Simulation summary

Compound  System  Method  Remark  Isotropic hyperfine coupling constant a_iso for ¹¹⁵In [MHz]  Axial component of the ¹¹⁵In hyperfine tensor, (A∥ − a_iso)/2 [MHz]
bixbyite In2O3  F_i-Zn_In, charge -1, spin 1/2, on the In site with 6 O at a mean 2.18 Å, about C1 symmetry, nucleus: In with 1 F at 2.15 Å and 6 O at 2.15 to 2.28 Å, 2.2 Å from the atom with the most spin  HSE06  the isotropic part lacks core polarization  -71.5  -1.19
In1 P1  point defect In_P, charge +2, spin 1, about C3v symmetry, nucleus: In with 4 P at 2.55 to 2.59 Å, 6.3 Å from the atom with the most spin, mean of 3 alike  r2SCAN on HSE06 geometries  the ground state is unsure; the isotropic part lacks core polarization; in a test radical the isotropic part was over 25% off the all-electron value  20.6  3.15